First-principles data

Within r2SCAN on HSE06 geometries, the Ca<sub>Ga</sub>-F<sub>N</sub> associate in hexagonal GaN (charge 0, spin 1/2, about C1 symmetry, nucleus: Ga with 3 N at 1.96 Å, with the most spin) (remark: this charge is never the stable one) is found to have a quadrupole coupling eQVzz/h of ⁶⁹Ga of 22.8 MHz and a net spin on the atom (in its Voronoi cell) of 0.403 electrons.